First-principles data

## Cmc21 Bi2SiO5(100) on P63mc ZnO(11-20)
r2SCAN+rVV10 results
work per unit area to separate the interface into two free surfaces: 2.21 J m⁻²
minimum atom–atom distance between film and substrate: 1.95 Å
interface dipole barrier: 0.512 eV

## Na2O(111)/Bi2In4S9(101)
r2SCAN+rVV10 with HSE06 band edges results
hole barrier from Na2O into Bi2In4S9: 0.858 eV
electron barrier from Bi2In4S9 into Na2O: 2.15 eV

## In2AsP(110) contacted by Hf
r2SCAN with HSE06 band edges results
remark: this method failed a lab check: a barrier's change between two contacts on one III–V crystal; this method failed a lab check: a barrier's change between two nitrides or other such compounds on Si or Ge
Schottky barrier to the conduction band: 0.0291 eV
Schottky barrier to the valence band: 0.722 eV

## Pm-3m Ca3SnO(110) on I4/mmm Ca4Sb2O(001), fit 2
r2SCAN+rVV10 results
work per unit area to separate the interface into two free surfaces: 0.690 J m⁻²
minimum atom–atom distance between film and substrate: 3.08 Å
interface dipole barrier: -0.750 eV

## La3YO6 in R-3, #148
DFT-r2SCAN results
average volume per atom: 18 Å³ per atom

## R-3c Cr2O3(0001) on R-3c Fe2O3(0001)
r2SCAN+rVV10 with HSE06 band edges results
hole barrier from Cr2O3 into Fe2O3: 0.399 eV
electron barrier from Fe2O3 into Cr2O3: 1.50 eV

## Hf3NiSi3 in C2/m
DFT-r2SCAN results
negative of the reaction energy with solid Cu: 0.20 eV per Cu atom
mass of Cu taken up in step 1 relative to initial sample mass: 3.3 %

## TiTe2(0001)/Mg2Ge(111) interface
r2SCAN+rVV10 with HSE06 band edges results
remark: this method failed a lab check: a barrier's change between two metals on one substrate
Schottky barrier to the conduction band: 0.477 eV
Schottky barrier to the valence band: -0.0555 eV

## HfNi on amorphous HfSiO4
r2SCAN with HSE06 band edges results
remark: a learned potential made the glass; doubtful
Schottky barrier to the valence band: 4.80 eV

## InSe(0001) [P6_3/mmc]/ZrS2(0001)
r2SCAN+rVV10 with HSE06 band edges results
hole barrier from InSe into ZrS2: 1.03 eV
electron barrier from ZrS2 into InSe: 0.483 eV

## TiS2(0001)/Ge(100) stack, lattice match 2
r2SCAN+rVV10 results
minimum atom–atom distance between film and substrate: 2.33 Å
interface dipole barrier: 1.61 eV

## Na(110)/YIr2(111) stack
r2SCAN+rVV10 results
minimum atom–atom distance between film and substrate: 2.90 Å

## R-3m RbLaSe2(10-14) on F-43m ZnTe(110)
r2SCAN+rVV10 results
work per unit area to separate the interface into two free surfaces: 0.423 J m⁻²
minimum atom–atom distance between film and substrate: 2.50 Å
interface dipole barrier: -1.21 eV

## Ir(111)/antimonene monolayer junction
r2SCAN+rVV10 with HSE06 band edges results
remark: this method failed a lab check: a barrier's change between two contacts, against spectra
Schottky barrier to the conduction band: 0.982 eV
Schottky barrier to the valence band: 0.488 eV

## AgCuS(010)/Si(110)
r2SCAN+rVV10 with HSE06 band edges results
hole barrier from AgCuS into Si: -0.287 eV
electron barrier from Si into AgCuS: -0.274 eV

## Ti on InAs(110)
DFT-r2SCAN results
interface energy per unit area: -1.23 J m⁻²

## CdxMg1−xSe (x = 0.0625)–InP heterointerface, (110) orientation, at the in-plane lattice constant of InP
HSE06 with spin–orbit coupling results
remark: this method failed a lab check: barrier for electrons
electron barrier from Cd0.0625Mg0.9375Se into InP: -0.677 eV

## InSe(0001) [P6_3/mmc]/SnTe(111) stack
r2SCAN+rVV10 results
work per unit area to separate the interface into two free surfaces: 0.204 J m⁻²
minimum atom–atom distance between film and substrate: 3.27 Å
interface dipole barrier: -0.0333 eV

## P-43m Cu3TaS4(110) on Pnma Sb2Se3(101)
r2SCAN+rVV10 with HSE06 band edges results
hole barrier from Cu3TaS4 into Sb2Se3: 0.147 eV
electron barrier from Sb2Se3 into Cu3TaS4: 1.65 eV

## Cu(111) on VC(001) (rock salt structure)
r2SCAN+rVV10 results
reversible work per unit area to separate the interface into two free surfaces: 2.45 J m⁻²
W_adh (upper limit 2 × metal surface energy): 2.45 J m⁻²
Young–Dupré contact angle: 71.2 deg
separation between the metal and substrate slabs: 1.99 Å

## Ba4As2O(001)/Y3Al5O12(100) stack
r2SCAN+rVV10 results
work per unit area to separate the interface into two free surfaces: 1.52 J m⁻²
minimum atom–atom distance between film and substrate: 2.43 Å
interface dipole barrier: -0.570 eV

## R-3m Th3N4(0001) on Fd-3m Si(111)
r2SCAN+rVV10 results
work per unit area to separate the interface into two free surfaces: 2.67 J m⁻²
minimum atom–atom distance between film and substrate: 1.75 Å
interface dipole barrier: -0.928 eV

## F-43m BAs(110) on Pmn21 Ag3PS4(100), fit 2
r2SCAN+rVV10 with HSE06 band edges results
hole barrier from BAs into Ag3PS4: 1.17 eV
electron barrier from Ag3PS4 into BAs: 0.626 eV

## Ag(111)/BaNiO3(10-10) interface
r2SCAN+rVV10 with HSE06 band edges results
remark: this method failed a lab check: a barrier's change between two metals on one substrate
Schottky barrier to the conduction band: 0.494 eV
Schottky barrier to the valence band: 2.70 eV